Calculated properties

With r2SCAN+U, we obtain for CsNp2F8 (C2/m) an average Bader volume per Cs atom of 32.0 Å³, an average Bader volume per Np atom of 16.7 Å³ and an average Bader volume per F atom of 14.7 Å³.
With DFT-r2SCAN, we obtain for La2Cu2Ga (Cmmm) an average Bader volume per La atom of 23.3 Å³, an average Bader volume per Cu atom of 19.6 Å³ and an average Bader volume per Ga atom of 27.4 Å³.
With DFT-r2SCAN, we obtain for Ta4GaAlB2 (P-6m2) an average Bader volume per Ta atom of 14.8 Å³, an average Bader volume per Ga atom of 19.2 Å³, an average Bader volume per Al atom of 17.9 Å³ and an average Bader volume per B atom of 11.6 Å³.
Calculations on In5SnBi2 (Pbam) with r2SCAN+rVV10 yield an average Bader volume per In atom of 26.1 Å³, an average Bader volume per Sn atom of 27.8 Å³ and an average Bader volume per Bi atom of 31.6 Å³.
With DFT-r2SCAN, we obtain for CaRhAs2 (Cmcm) an average Bader volume per Ca atom of 14.0 Å³, an average Bader volume per Rh atom of 19.8 Å³ and an average Bader volume per As atom of 23.2 Å³.
With DFT-r2SCAN, we obtain for SrFe4As12 skutterudite an average Bader volume per Sr atom of 16.5 Å³, an average Bader volume per Fe atom of 11.3 Å³ and an average Bader volume per As atom of 19.0 Å³.
With DFT-r2SCAN, we obtain for CaLa2Rh4Ga3 (P-4m2) an average Bader volume per Ca atom of 12.6 Å³, an average Bader volume per La atom of 22.2 Å³, an average Bader volume per Rh atom of 23.2 Å³ and an average Bader volume per Ga atom of 16.7 Å³.
With r2SCAN+U, we obtain for Ba5Cr3O13 (P2_1) an average Bader volume per Ba atom of 24.9 Å³, an average Bader volume per Cr atom of 7.5 Å³ and an average Bader volume per O atom of 17.2 Å³.
Calculations on Na2Ca2NpO6 (C2/m) with r2SCAN+U yield an average Bader volume per Na atom of 8.9 Å³, an average Bader volume per Ca atom of 12.0 Å³, an average Bader volume per Np atom of 14.2 Å³ and an average Bader volume per O atom of 17.8 Å³.
With r2SCAN+rVV10, we obtain for C14H13PS (P2_1) an average Bader volume per C atom of 11.2 Å³, an average Bader volume per H atom of 6.5 Å³, an average Bader volume per P atom of 7.3 Å³ and an average Bader volume per S atom of 37.9 Å³.
Calculations on Au3SiBi (Pmn21) with DFT-r2SCAN yield an average Bader volume per Au atom of 23.6 Å³, an average Bader volume per Si atom of 12.7 Å³ and an average Bader volume per Bi atom of 25.1 Å³.
With DFT-r2SCAN, we obtain for BaCu4Si2 (Cmmm) an average Bader volume per Ba atom of 26.1 Å³, an average Bader volume per Cu atom of 14.3 Å³ and an average Bader volume per Si atom of 21.0 Å³.
With r2SCAN+rVV10, we obtain for RbInTe (Cmcm) an average Bader volume per Rb atom of 30.2 Å³, an average Bader volume per In atom of 31.4 Å³ and an average Bader volume per Te atom of 53.9 Å³.
Calculations on KAg2PSe3S (Cm) with r2SCAN+rVV10 yield an average Bader volume per K atom of 20.3 Å³, an average Bader volume per Ag atom of 23.0 Å³, an average Bader volume per P atom of 13.7 Å³, an average Bader volume per Se atom of 29.8 Å³ and an average Bader volume per S atom of 26.9 Å³.
Calculations on BaPd12Si6 (R-3m) with DFT-r2SCAN yield an average Bader volume per Ba atom of 26.4 Å³, an average Bader volume per Pd atom of 18.0 Å³ and an average Bader volume per Si atom of 11.6 Å³.
Calculations on RbTlHg2Cl8 (P-1) with r2SCAN+rVV10 yield an average Bader volume per Rb atom of 29.1 Å³, an average Bader volume per Tl atom of 18.1 Å³, an average Bader volume per Hg atom of 23.9 Å³ and an average Bader volume per Cl atom of 31.1 Å³.
With DFT-r2SCAN, we obtain for Hf3VFe8 (R3m) an average Bader volume per Hf atom of 14.2 Å³, an average Bader volume per V atom of 12.7 Å³ and an average Bader volume per Fe atom of 14.2 Å³.
With r2SCAN+rVV10, we obtain for NpSe (Fm-3m) an average Bader volume per Np atom of 22.6 Å³ and an average Bader volume per Se atom of 28.3 Å³.
With DFT-r2SCAN, we obtain for Ca3Ir6P5 (Pmmn) an average Bader volume per Ca atom of 12.1 Å³, an average Bader volume per Ir atom of 19.3 Å³ and an average Bader volume per P atom of 15.7 Å³.
Calculations on Cs4Rb3AgF8 (C2/m) with DFT-r2SCAN yield an average Bader volume per Cs atom of 34.2 Å³, an average Bader volume per Rb atom of 25.8 Å³, an average Bader volume per Ag atom of 23.7 Å³ and an average Bader volume per F atom of 17.3 Å³.
With DFT-r2SCAN, we obtain for ZrFeAl (Amm2) an average Bader volume per Zr atom of 15.7 Å³, an average Bader volume per Fe atom of 17.8 Å³ and an average Bader volume per Al atom of 15.0 Å³.
Calculations on Ti4NbRh5 (P4/mmm) with DFT-r2SCAN yield an average Bader volume per Ti atom of 9.4 Å³, an average Bader volume per Nb atom of 14.8 Å³ and an average Bader volume per Rh atom of 19.4 Å³.
Calculations on LaRhIn (P-62m) with DFT-r2SCAN yield an average Bader volume per La atom of 22.1 Å³, an average Bader volume per Rh atom of 24.9 Å³ and an average Bader volume per In atom of 22.7 Å³.
With DFT-r2SCAN, we obtain for Mg8PdZn2 (C2/m) an average Bader volume per Mg atom of 8.3 Å³, an average Bader volume per Pd atom of 54.2 Å³ and an average Bader volume per Zn atom of 46.4 Å³.